α-GaN, interstitial F atom (F_{i}), total magnetic moment 0 μB for q = +1 and 1 μB for q = 0 by HISS (remark: a lower electronic state was found; one charge is never the lowest (negative U); such values missed their lab check) -> relaxation energy (charge +1, from the geometry of charge 0) 2.08 eV
quartz (SiO2) (space group P3221), Hg substituting for Si (HgSi), total magnetization (μB): 1 for q = -1, 0 for q = -2, metastable minimum for q = -2 by HSE06 (remark: such values missed their lab check) -> relaxation energy (charge -1, from the geometry of charge -2) 0.90 eV, Huang Rhys factor (charge -1, from the geometry of charge -2) 24, effective phonon energy (charge -1, along the -1/-2 configuration coordinate) 27 meV, relaxation energy (charge -2, from the geometry of charge -1) 0.88 eV, Huang Rhys factor (charge -2, from the geometry of charge -1) 24, effective phonon energy (charge -2, along the -1/-2 configuration coordinate) 26 meV
monoclinic HfO2, C substituting for O (CO), at the O site with 3 Hf neighbors (average distance 2.08 Å), spin moment 0 μB in the +6 charge state and 1 μB in the +5 charge state by r²SCAN (remark: it has rearranged away from the named sites; one charge is never the lowest (negative U); an unsure charge correction; such values missed their lab check) -> relaxation energy (charge +6, from the geometry of charge +5) 2.04 eV, Huang Rhys factor (charge +6, from the geometry of charge +5) 51, effective phonon energy (charge +6, along the +6/+5 configuration coordinate) 37 meV, relaxation energy (charge +5, from the geometry of charge +6) 1.53 eV, Huang Rhys factor (charge +5, from the geometry of charge +6) 35, effective phonon energy (charge +5, along the +6/+5 configuration coordinate) 40 meV
beta-Si3N4 (space group P63/m), Ge on Si's site next to a vacancy of N, on the N site with 3 Si neighbours at a mean 1.73 Å, net spin 1 μB at charge 0 and 0 μB at charge -1, in a metastable form at charge -1 by r²SCAN (remark: such values missed their lab check) -> relaxation energy (charge 0, from the geometry of charge -1) 1.02 eV, Huang Rhys factor (charge 0, from the geometry of charge -1) 26, effective phonon energy (charge 0, along the 0/-1 configuration coordinate) 34 meV, relaxation energy (charge -1, from the geometry of charge 0) 1.06 eV, Huang Rhys factor (charge -1, from the geometry of charge 0) 25, effective phonon energy (charge -1, along the 0/-1 configuration coordinate) 36 meV
4H-SiC, Os substituting for Si (OsSi), k-type Si site, M = 1 μB (q = +1), M = 0 μB (q = 0), metastable structure at q = 0 by r²SCAN (remark: such values missed their lab check) -> relaxation energy (charge +1, from the geometry of charge 0) 0.23 eV, Huang Rhys factor (charge +1, from the geometry of charge 0) 2.8, effective phonon energy (charge +1, along the +1/0 configuration coordinate) 66 meV, relaxation energy (charge 0, from the geometry of charge +1) 0.23 eV, Huang Rhys factor (charge 0, from the geometry of charge +1) 2.8, effective phonon energy (charge 0, along the +1/0 configuration coordinate) 66 meV
diamond cubic Si (space group Fd-3m), Cr on Si's site, net spin 2 μB at charge 0 and 3 μB at charge -1 by HISS (remark: may be a broken-symmetry spin state; such values missed their lab check) -> relaxation energy (charge 0, from the geometry of charge -1) 0.15 eV, Huang Rhys factor (charge 0, from the geometry of charge -1) 9.0, effective phonon energy (charge 0, along the 0/-1 configuration coordinate) 17 meV, relaxation energy (charge -1, from the geometry of charge 0) 0.14 eV, Huang Rhys factor (charge -1, from the geometry of charge 0) 8.8, effective phonon energy (charge -1, along the 0/-1 configuration coordinate) 16 meV
indium gallium zinc oxide InGaZnO4 (space group P2/m), Li substituting for Zn (LiZn), cation-ordered cell, M = 1 μB at charge 0, M = 0 μB at charge -1 by HSE06 (remark: from an extrapolated curve; such values missed their lab check) -> relaxation energy (charge 0, from the geometry of charge -1) 1.25 eV, Huang Rhys factor (charge 0, from the geometry of charge -1) 45